First-principles data

BLYP gives Bi1 Cu1 S3 Sr1 [No. 63] a direction-averaged hole mass mh (harmonic mean) of 3.103 mₑ. r2SCAN+rVV10 predicts that Hf1 S3 Se1 Sn1 [No. 156] (ε_[1-100] = -1.2%, uniaxial) has a direction-averaged hole mass mh (harmonic mean) of 0.332 mₑ. RPBE gives Al2 La1 O6 Sc1 [No. 123] (remark: doubtful) a direction-averaged hole mass mh (harmonic mean) of 0.867 mₑ. DFT-LDA predicts that Al1 O3 Sc1 [No. 12] (+4.5% (001) biaxial strain) has a direction-averaged hole mass mh (harmonic mean) of 2.180 mₑ. r2SCAN meta-GGA gives Al2 O6 Sr1 Ti1 [No. 155] (at 7.5 GPa) a direction-averaged hole mass mh (harmonic mean) of 1.293 mₑ. optB88-vdW predicts that SrSnO2 [P4mm] (remark: doubtful) has a direction-averaged hole mass mh (harmonic mean) of 0.717 mₑ. revPBE gives VCoSi [F-43m] a direction-averaged hole mass mh (harmonic mean) of 0.705 mₑ. DFT (PBEsol) predicts that Al2 Ga2 In1 N5 [No. 8] (ε_[001] = +0.8%, uniaxial) (remark: doubtful) has a direction-averaged hole mass mh (harmonic mean) of 0.950 mₑ. PBE+D3(BJ) predicts that Ga3 In1 S1 Se3 [No. 156] (at 3 GPa) has a direction-averaged hole mass mh (harmonic mean) of 0.220 mₑ. DFT (PBE) predicts that Y9Sc2InN12 [C2/m] (+1% uniaxial strain along [001]) has a direction-averaged hole mass mh (harmonic mean) of 0.438 mₑ, an energy relative to the unstrained structure of 1.244 meV atom⁻¹ and an applied uniaxial stress (σ > 0 for tension) of 2.948 GPa. DFT (PBEsol) predicts that Hf1 O4 Ti1 [No. 4] (ε_[100] = -0.5%, uniaxial) (remark: doubtful) has a direction-averaged hole mass mh (harmonic mean) of 2.917 mₑ. DFT (PBE) gives Ag2 O2 Pb1 [No. 15] ((001) plane strained biaxially by -4.5%, remaining dimensions unchanged) (remark: doubtful) a direction-averaged hole mass mh (harmonic mean) of 1.003 mₑ. WC gives O2 Ti1 [No. 152] (ε_[0001] = -0.5%, uniaxial) (remark: doubtful) a direction-averaged hole mass mh (harmonic mean) of 1.624 mₑ. In experiments on unstrained O2 Ti1 (anatase, I41/amd), the hole mass is 0.8 m_e. PBE+D4 predicts that Al1 As2 Ga1 [No. 156] (at 0.5 GPa) has a direction-averaged hole mass mh (harmonic mean) of 0.143 mₑ. DFT (PBE) gives O6 Pb1 Sr2 Zr1 [No. 99] (remark: doubtful) a direction-averaged hole mass mh (harmonic mean) of 1.828 mₑ. mBJ predicts that C2 Ca1 Mn1 O6 [No. 148] (at the lattice parameters of CaMgC2O6) (remark: doubtful) has a direction-averaged hole mass mh (harmonic mean) of 4.934 mₑ.